transition-state theory on ωB97M-V//r²SCAN+rVV10 gives the reaction B(CH3)3(g) → B(CH3)2* + CH3* (dissociative adsorption) at two neighbouring rebonded atoms at a step's foot (bare Si and bare Si) on otherwise H-covered Si(001)-2×1 with rebonded SB steps (4.73 nm² cell) (remark: r2SCAN+rVV10 missed its lab check on barriers) a log10 of the rate constant in s⁻¹ from the adsorbed state at 800 °C of 12.1 and a log10 of the rate constant in s⁻¹ from the adsorbed state at 1000 °C of 12.2.
transition-state theory on rev-vdW-DF2//r²SCAN+rVV10 gives the reaction O-Hf(NEtMe)3* + glycol → O-Hf(NEtMe)2(OCH2CH2OH)* + HNEtMe (co-reactant's ligand exchange; following O-H* + Hf(NEtMe)4 → O-Hf(NEtMe)3* + HNEtMe; the grafted Hf is bonded to one O and one OH of the surface) on OH-terminated α-cristobalite SiO₂(101), 4.9 single SiOH/nm² (1.63 nm² cell) (remark: r2SCAN+rVV10 missed its lab check on barriers) a log10 of the rate constant in s⁻¹ from the adsorbed state at 100 °C of 10.6, a log10 of the rate constant in s⁻¹ from the adsorbed state at 200 °C of 11.0, a log10 of the rate constant in s⁻¹ from the adsorbed state at 300 °C of 11.2 and a log10 of the rate constant in s⁻¹ from the adsorbed state at 400 °C of 11.4.